First-principles data

| Formula | Symmetry | Case | Method | Remark | Principal component of A(¹⁷O) with the smallest absolute value [MHz] | Oxygen-17 hyperfine interaction tensor eigenvalue with the middle absolute value [MHz] | Oxygen-17 hyperfine interaction tensor eigenvalue farthest from zero [MHz] | Core-polarization contribution to the ¹⁷O isotropic hyperfine coupling constant [MHz] |
|---|---|---|---|---|---|---|---|---|
| α-Al2O3 | R-3c | Cl on O's site next to Zr on Al's site, charge +1, spin 1/2, about C1 symmetry, nucleus: O with 3 Al at 1.83 to 1.95 Å and 1 Zr at 2.09 Å, 2.09 Å from the atom with the most spin | DFT-HSE06 | - | 0.56 | 1.05 | -16.1 | 2.96 |
| monoclinic HfO2 | P2_1/c | In(Hf)-F(O) associate, charge -1, spin 1/2, on the O site with 3 Hf at a mean 2.08 Å, about C1 symmetry, nucleus: O with 2 Hf at 2.01 to 2.02 Å and 1 In at 2.29 Å, 2.29 Å from the atom with the most spin | DFT-HSE06 | this charge is never the stable one | -36.6 | -37.0 | -51.5 | 3.20 |